Q: What does r²SCAN give for Al-site P in aluminium nitride (AlN) (net charge -2 e) (remark: such values missed their lab check)?
A: The ΔE_B(N 1s) relative to the perfect crystal (initial state, mean of 2 atoms 1.8 Å from the defect centre) is -0.40 eV, the initial-state N 1s core-level binding energy shift relative to the pristine crystal for an atom 2.6 Å from the defect center is -2.16 eV, the initial-state N 1s core-level binding energy shift relative to the pristine crystal for an atom 2.9 Å from the defect center is -2.62 eV, the N 1s binding energy shift from the defect-free crystal in the initial-state approximation, for one atom 3.2 Å from the defect centre (lower value of 2 site types at this distance) is -0.94 eV, the initial-state N 1s core-level binding energy shift relative to the pristine crystal, averaged over 2 atoms at 3.2 Å from the defect center (higher value of 2 inequivalent site types at that distance) is -0.81 eV and the ΔE_B(N 1s) relative to the perfect crystal (initial state, mean of 2 atoms 4.7 Å from the defect centre) is -1.21 eV.